Simulation summary

Q: What does transition-state theory on optB88-vdW//r2SCAN+rVV10 give for the reaction [C8H18O3P]H* + HfCp(NMe2)3 → [C8H18O3P]Hf(C5H5)(NMe2)2* + HNMe2 (HfCp(NMe2)3 = (cyclopentadienyl)tris(dimethylamido)hafnium) at a full inhibitor layer of octylphosphonic acid (bound by OctPO3H2 → PC8H18O3* + ½ H2; 5.7 per nm²) on clean (0001) surface of ruthenium (1.57 nm² supercell, gas pressure 10 Pa) (remark: not checked against measurements; a lower path may exist; a structure isn't fully relaxed; an inhibitor lifts off the surface, over an unknown barrier; from a constrained structure, not a true saddle; with estimated vibrations)?
A: The base-10 logarithm of the unimolecular rate constant from the adsorbed state in s⁻¹ at 250 °C is -102.5.

Q: What does transition-state theory on r2SCAN+rVV10 give for the reaction RuO4 → RuO3* + O* at a full inhibitor layer of diethyl sulfide (bound by Et2S → C2H5S* + C2H5*; 2.2 per nm²) on bare TiN(100) (1.78 nm² cell, gas at 10 Pa) (remark: not checked against measurements; an unconfirmed saddle; its electronic state is in doubt; other bonds change too; with estimated vibrations)?
A: The activation energy of the reaction from the adsorbed state, from the local Arrhenius slope at 250 °C is 0.19 eV, the lg(A/s⁻¹) for the forward reaction of the adsorbed reactant, T = 250 °C is 13.2 and the base-10 logarithm of the unimolecular rate constant from the adsorbed state in s⁻¹ at 250 °C is 11.3.